DFT results

crystal & symmetry & system & method & remark & result \\
\hline
L12 AgCu3 & Pm-3m & (111) surface, 4.3 Å film & HSE06 & doubtful & work function Φ 4.68 eV \\
Zr3TiTa6Si8 & P1 & - & MACE-MPA-0 (machine-learned potential) & - & shear sound speed (polycrystalline) 3.441 km/s; Debye temperature derived from elastic moduli 446.6 K \\
MgHfAs2 & - & (11-20) film, about 8 Å thick (on the ordered crystal's own axes), with Bi for the outermost As & LDA & - & work function Φ 4.45 eV \\
AuCu4 & I4/mmm & (110) surface, 3.8 Å film & OFR2 & - & density of electronic states g(E) within roughly 0.2 eV on either side of the Fermi level 0.370 states/eV per atom \\
Zr4AlN3 & P63/mmc & point defect Al_N^× (site 2 of 2), supercell of 48 atoms & N12 & - & density of electronic states g(E) within roughly 0.4 eV on either side of the Fermi level 0.299 states/eV per atom \\
SrLaGe4 & I-4m2 & (100) surface, 6.7 Å film & r2SCAN & doubtful: it includes the strain energy of another functional's geometry & surface energy σ 0.84 J/m2 \\
AlB3P2As2 & P3m1 & S substituting for P (site 1 of 2), 1 in 8 & PBEsol & - & energy of substitution 1.42 eV \\
Ca2PdH4 & I4/mmm & (100) surface, 8.8 Å film & r2SCAN & - & work function Φ 3.53 eV \\
BaPtZnIn & R3m & - & HSE06 & doubtful: it includes the strain energy of another functional's geometry & ΔEf -0.63 eV atom⁻¹ \\
Ti2Ge(001) slab & I4/mmm & thickness t = 14.3 Å & HSE06 & - & density of electronic states g(E) within roughly 0.2 eV on either side of the Fermi level 0.797 states/eV per atom \\
CoCu4Al2 & R-3m & - & r2SCAN & - & a-axis lattice constant 2.640 Å; cell length c 42.53 Å \\
K2AuBi & Cmcm & point defect Ge_Bi, 1 in every 8 substituted & RS-DDH & - & calculated width of the largest electronic gap close to EF 0.857 eV; calculated gap between the highest occupied and lowest unoccupied levels 0.857 eV; net spin magnetisation per cell 1 Bohr magnetons; largest local magnetic moment (spin contribution) 0.203 Bohr magnetons \\